First-principles data

When solid Cu2(C10H17N2)2 (C10H17N2 has SMILES CC1(C)CC2CC(C)(C)[N-]C2=N1) (molecular solid, Pbca (No. 61), 4 formula units per unit cell) is calculated with rev-vdW-DF2, the mean r(Cu–N) is 1.854 Å, the mean bridged Cu-Cu distance is 2.744 Å, the shortest intermolecular carbon–hydrogen contact distance is 2.81 Å, the minimum intermolecular H–H distance is 2.26 Å, the shortest intermolecular nitrogen–hydrogen contact distance is 2.73 Å and the shortest intermolecular copper–carbon contact distance is 3.74 Å. We ran rev-vdW-DF2 on solid Cu2(C12H30N5Si2)2 (C12H30N5Si2 has SMILES CN(C)C(=N[Si](C)(C)C)N=C([N-][Si](C)(C)C)N(C)C) (molecular crystal, SG C2/c, 2 f.u./primitive cell) and found that its mean r(Cu–N) is 1.872 Å, its shortest intermolecular nitrogen–hydrogen contact distance is 2.59 Å, its minimum intermolecular H–H distance is 2.23 Å and its shortest intermolecular carbon–hydrogen contact distance is 2.91 Å. When solid Cu(C8H13N2)2 (C8H13N2 has SMILES CN=C(C)C=C1CCC[N-]1) (molecular crystal, space group Pbca, 8 formula units per primitive cell, an ordered model of a disordered crystal) is calculated with rev-vdW-DF2, the mean r(Cu–N) is 1.962 Å, the minimum intermolecular H–H distance is 2.07 Å, the shortest intermolecular carbon–hydrogen contact distance is 2.71 Å, the minimum intermolecular C–C distance is 3.29 Å and the shortest intermolecular copper–carbon contact distance is 3.81 Å. We ran rev-vdW-DF2 on solid Cu2(C15H28N3)2 (C15H28N3 has SMILES CN(C)C(=NC1CCCCC1)[N-]C1CCCCC1) (molecular crystal, space group P-1, 2 formula units per primitive cell) and found that its mean r(Cu–N) is 1.876 Å, its mean bridged Cu-Cu distance is 2.425 Å, its minimum intermolecular H–H distance is 2.12 Å, its shortest intermolecular carbon–hydrogen contact distance is 2.77 Å, its minimum intermolecular C–C distance is 3.58 Å and its shortest intermolecular copper–carbon contact distance is 3.91 Å.